Simulation summary

When rhombohedral Li6MgZrO6 (space group R3) is calculated with r²SCAN, the formation energy is -2.50 eV per atom.